DFT results

[transition-state theory on ωB97M-V//r2SCAN+rVV10] methylated a-SiO2 slab modeling SiOCH, bearing 2.8 Si-CH3 groups and 1.4 OH groups per nm², reaction O-H* + AlHMe2 → O-AlHMe* + CH4 (AlHMe2 = hydridodimethylaluminium) at a full inhibitor layer of (dimethylamino)trimethylsilane (bound by SiMe3(NMe2) + H* → SiC3H9* + C2H7N; 0.7 per nm²), 1.45 nm² cell, gas at 10 Pa (remark: not checked against measurements; one patch of a glass that a learned potential made; the slab may have a lower form; with estimated vibrations): log10 of the first-order rate constant for reaction of the adsorbed species, in s⁻¹, at 250 °C = -1.8
[ωB97M-V//r2SCAN+rVV10] amorphous Si3N4 with 4.3×10¹⁴ cm⁻² NH2 and 4.3×10¹⁴ cm⁻² NH, reaction N-H* + Mn(iPr-amd)2 → N-Mn(iPr-amd)* + HiPr-amd (Mn(iPr-amd)2 = bis(N,N'-diisopropylacetamidinato)manganese), 2.33 nm² cell (remark: r2SCAN+rVV10 missed its lab check on barriers; a higher saddle may lie on the way; its edge-sharing tetrahedra may be unusually reactive; one patch of a glass that a learned potential made; the adsorbed molecule has a nearly broken bond; the slab has a lower form): transition-state energy relative to the adsorbed state = 0.37 eV
[r2SCAN+rVV10] CoSi2(111) (bare, Si-Co-Si termination), MoF6 adsorbed, 1.10 nm² cell (remark: includes a rearrangement of the surface; the adsorbed molecule has a nearly broken bond): μ_cell(after adsorption) − μ_cell(before adsorption), positive for the positive end outward = -0.38 e Å, work-function shift on adsorption = 0.52 eV, zero-point vibrational energy correction to E_ads = 0.01 eV, entropy change on adsorption (harmonic approximation, 250 °C, 1 bar) = -157 J/(mol K)
[transition-state theory on ωB97M-V//r2SCAN+rVV10] a-HfO2 (6.7 OH nm⁻²) bearing Mo(cht)(CO)2* from Mo(cht)(CO)3 → Mo(cht)(CO)2* + CO, H2 adsorbed, 1.19 nm² cell, gas at 10 Pa (remark: not checked against measurements; one patch of a glass that a learned potential made; the precursor's own reaction is doubtful; the reference surface relaxed to a lower form): log10(θ) at adsorption-desorption equilibrium for the intact molecule, 250 °C, reactions ignored = -7.9
[rev-vdW-DF2//r2SCAN+rVV10] disordered RuO2 layer on Ru(0001), with 3.8 OH per nm² (a model of ruthenium's native oxide), reaction Hf(NMe2)4 → C8H23HfN4* + H* (by C-H scission; Hf(NMe2)4 = tetrakis(dimethylamido)hafnium) at a full inhibitor layer of butanethiol (bound by BuSH + OH* → C4H9S* + H2O; 3.8 per nm²), 1.57 nm² cell (remark: not checked against measurements; an unconfirmed saddle; its electronic state is in doubt; one patch of a glass that a learned potential made): ΔE_TS (vs. separated reactants) = 0.56 eV, transition-state energy relative to the adsorbed state = 1.30 eV, shift of the transition-state energy by the inhibitor, inhibited less uninhibited surface, each at its best site = 2.12 eV
[RPBE//r2SCAN+rVV10] Ru(0001), with a quarter layer of O in hcp hollows (2×2), reaction Hf(MeCp)2Me(OMe) → Hf(MeCp)2(OMe)* + Me* (Hf(MeCp)2Me(OMe) = methoxo(methyl)bis(methylcyclopentadienyl)hafnium), 1.01 nm² cell (remark: not checked against measurements): reaction energy to the adsorbed products relative to the separated reactants (annealed surface) = 0.42 eV
[rev-vdW-DF2//r2SCAN+rVV10] amorphous Ta2O5 with 4.7 OH per nm², carrying the product of O-H* + Ru(EtCp)(dmpd) → O-Ru(EtCp)* + Hdmpd, reaction Ru(EtCp)* + H2 → RuH(EtCp)* + H* (with that H on an atom that held the fragment), 1.27 nm² cell (remark: not checked against measurements; one patch of a glass that a learned potential made; the precursor's own reaction is doubtful; the slab has a lower form): ΔE_TS (vs. separated reactants) = 0.81 eV, reaction energy to the adsorbed products, relative to the separated reactants = 0.16 eV
[ωB97M-V//r2SCAN+rVV10] a-Al2O3 surface covered with fluorine at 7.2 atoms/nm², reaction [C6H6N]H* + Hf(NMe2)4 → [C6H6N]Hf(NMe2)3* + HNMe2 (Hf(NMe2)4 = tetrakis(dimethylamido)hafnium) at a full inhibitor layer of aniline (bound by aniline → aniline*; 0.9 per nm²), 1.11 nm² cell (remark: not checked against measurements; an unconfirmed saddle; one patch of a glass that a learned potential made; the slab has a lower form): ΔE_TS (vs. separated reactants) = -0.96 eV, transition-state energy relative to the adsorbed state = 0.80 eV
[transition-state theory on r2SCAN+rVV10] pristine W(110), reaction Mo(NMe2)4 → C8H23MoN4* + H* (by C-H scission; Mo(NMe2)4 = tetrakis(dimethylamido)molybdenum) at a full inhibitor layer of butanethiol (bound by BuSH → C4H9S* + ½ H2; 6.1 per nm²), less one molecule per cell,, 1.48 nm² cell, gas at 10 Pa (remark: not checked against measurements; from a constrained structure, not a true saddle; the final products' energy is unknown; the reference layer relaxed to a lower form; with estimated vibrations): log10 of the net rate per site in s⁻¹ at 150 °C, ignoring competing reactions = -47.4, log10 of the net rate per site in s⁻¹ at 250 °C, ignoring competing reactions = -39.5, log10 of the net rate per site in s⁻¹ at 350 °C, ignoring competing reactions = -34.1
[r2SCAN+rVV10] pristine Mo(110), reaction MoF6 → MoF6* (between the inhibitors) at a full inhibitor layer of butanal (bound by butanal → C4H7O* + ½ H2; 5.9 per nm²), less one molecule per cell,, 1.54 nm² cell (remark: not checked against measurements; other bonds change too): reaction energy to the adsorbed products, relative to the separated reactants = -3.05 eV
[transition-state theory on optB88-vdW//r2SCAN+rVV10] OH-terminated wz-CoO(0001), 5.7 bridge-bonded OH per nm², a model for cobalt's native oxide, reaction O-H* + MoO2Cl2 → O-MoO2Cl* + HCl at a full inhibitor layer of acetylacetone (enol) (bound by Hacac + OH* → C5H7O2* + H2O; 2.8 per nm²), 1.40 nm² cell, gas at 10 Pa (remark: not checked against measurements; from a constrained structure, not a true saddle; the top may be a constrained point on the way into the layer; the true top may be higher; this method nearly closes the oxide's gap; with estimated vibrations): log10 of the net rate per site in s⁻¹ at 250 °C, ignoring competing reactions = -4.1, log10 of the net rate per site in s⁻¹ at 400 °C, ignoring competing reactions = -0.5, log10 of the net rate per site in s⁻¹ at 550 °C, ignoring competing reactions = 1.9
[optB88-vdW//r2SCAN+rVV10] clean c-TaN(100), distorted, reaction [C2H5O]* + HfCl4 → Cl* + [C2H5O]HfCl3 at a full inhibitor layer of ethanol (bound by EtOH → C2H5O* + ½ H2; 7.8 per nm²), less one molecule per cell,, 1.54 nm² cell (remark: not checked against measurements; in the adsorbed product the ligand only bridges to the surface; its electronic state is in doubt; the ideal slab's distortion is peculiar to this cell): reaction energy to the adsorbed products, relative to the separated reactants = 1.37 eV
[transition-state theory on rev-vdW-DF2//r2SCAN+rVV10] clean (100) surface of TiN, bis(1-dimethylamino-2-propoxo)copper adsorbed on a full inhibitor layer of aniline (bound by aniline → C6H6N* + ½ H2; 4.5 per nm²), 1.78 nm² cell (remark: not checked against measurements; its electronic state is in doubt; with estimated vibrations): base-10 logarithm of the rate constant for desorption of the intact molecule in s⁻¹ at 150 °C = 12.9
[transition-state theory on optB88-vdW//r2SCAN+rVV10] hydroxylated monoclinic ZrO2(-111), with 4.5 bridging OH per nm², carrying the product of Ru(acac)2(CO)2 → Ru(acac)(CO)2* + acac*, H2 adsorbed, 1.33 nm² cell, gas at 10 Pa (remark: not checked against measurements; the precursor's own reaction is doubtful): log10(θ) at adsorption-desorption equilibrium for the intact molecule, 250 °C, reactions ignored = -7.2
[transition-state theory on r2SCAN+rVV10] Si(100)-(2×1), with one Cl on each dimer atom, reaction MoCl5 → MoCl4(Cl)* + Cl* (in which the surface's Si-Cl bond parts, with what it took from the surface in brackets), 1.18 nm² cell, gas at 10 Pa (remark: this method missed its lab check on sticking probabilities; the product can fall back, so it assumes a further step that takes 1 s): log10 of the net rate per site in s⁻¹ at 150 °C, ignoring competing reactions = -9.6, log10 of the net rate per site in s⁻¹ at 250 °C, ignoring competing reactions = -10.2, log10 of the net rate per site in s⁻¹ at 350 °C, ignoring competing reactions = -10.6, log10 of the net rate per site in s⁻¹ at 450 °C, ignoring competing reactions = -10.9
[transition-state theory on rev-vdW-DF2//r2SCAN+rVV10] bare tetragonal W2N(001), of the β-Mo2N type, reaction MoO2Cl2 → MoO2Cl* + Cl* at a full inhibitor layer of (dimethylamino)trimethylsilane (bound by SiMe3(NMe2) → SiC5H14N* + ½ H2; 2.0 per nm²), less one molecule per cell,, 1.46 nm² cell, gas at 10 Pa (remark: not checked against measurements; its electronic state is in doubt; the slab has a lower form; with estimated vibrations): log10 of the first-order rate constant for reaction of the adsorbed species, in s⁻¹, at 400 °C = 7.0
[transition-state theory on ωB97M-V//r2SCAN+rVV10] GaN(0001), with OH on three in four of the top Ga atoms and H2O on the rest, reaction O-H* + HfCl4 → O-HfCl3* + HCl, 1.05 nm² cell, gas at 10 Pa (remark: not checked against measurements; other bonds change too; the polar slab has an unscreened field; the slab has a lower form): Arrhenius desorption energy E_des of the gaseous product, T = 250 °C = 0.21 eV, log10 of the rate coefficient for desorption of the gaseous product in s⁻¹ at 250 °C = 12.4
[rev-vdW-DF2//r2SCAN+rVV10] amorphous WO3 with 4.1 OH per nm² (a model of tungsten's native oxide), carrying the product of Ru(PhEt)(Et-chd) → Ru(PhEt)* + Et-chd, reaction Ru(PhEt)* + H2 → RuH(PhEt)* + H* (with that H on an atom that held the fragment), 1.46 nm² cell (remark: not checked against measurements; a lower path may exist; its electronic state is in doubt; one patch of a glass that a learned potential made; the precursor's own reaction is doubtful): transition-state energy relative to the adsorbed state = 0.46 eV, ΔE_TS (vs. separated reactants) = 0.35 eV
[r2SCAN+rVV10] pristine Cu(111), reaction Ru(EtCp)2 → Ru(EtCp)* + EtCp* (Ru(EtCp)2 = bis(ethylcyclopentadienyl)ruthenium) at a full inhibitor layer of 1,2,4-triazole (bound by triazole → C2H2N3* + ½ H2; 5.4 per nm²), 1.48 nm² cell (remark: not checked against measurements; a lower path may exist; from a constrained structure, not a true saddle; the inhibitors move aside, over an unknown barrier): ΔE_TS (vs. separated reactants) = 4.95 eV, transition-state energy relative to the adsorbed state = 5.71 eV
[transition-state theory on rev-vdW-DF2//r2SCAN+rVV10] hydroxylated rutile SnO2 (110) slab with 4.7 terminal OH/nm² and 4.7 bridging OH/nm², reaction Ru(tmm)(CO)3 → Ru(tmm)(CO)2* + CO (Ru(tmm)(CO)3 = tricarbonyl(trimethylenemethane)ruthenium) at a full inhibitor layer of (dimethylamino)trimethylsilane (bound by SiMe3(NMe2) + H* → SiC3H9* + C2H7N; 2.3 per nm²), 1.29 nm² cell, gas at 10 Pa (remark: not checked against measurements; from a constrained structure, not a true saddle; sensitive to the slab's thickness; the final products' energy is unknown; with estimated vibrations): log10 of the net rate per site in s⁻¹ at 150 °C, ignoring competing reactions = -49.7, log10 of the net rate per site in s⁻¹ at 250 °C, ignoring competing reactions = -40.1, log10 of the net rate per site in s⁻¹ at 350 °C, ignoring competing reactions = -33.6
[transition-state theory on r2SCAN+rVV10] amorphous InGaZnO4 with 6.9 OH per nm², reaction [C6H6N]* + Ru(tmm)(CO)3 → [C6H6N]Ru(tmm)(CO)2* + CO (Ru(tmm)(CO)3 = tricarbonyl(trimethylenemethane)ruthenium) at a full inhibitor layer of aniline (bound by aniline + OH* → C6H6N* + H2O; 4.3 per nm²), less one molecule per cell,, 1.16 nm² cell, gas at 10 Pa (remark: not checked against measurements; a higher saddle may lie on the way; a spectator ligand has slipped on or left its metal; one patch of a glass that a learned potential made; the slab has a lower form; with estimated vibrations): log10 of the net rate per site in s⁻¹ at 150 °C, ignoring competing reactions = -33.0, log10 of the net rate per site in s⁻¹ at 250 °C, ignoring competing reactions = -26.8, log10 of the net rate per site in s⁻¹ at 350 °C, ignoring competing reactions = -22.6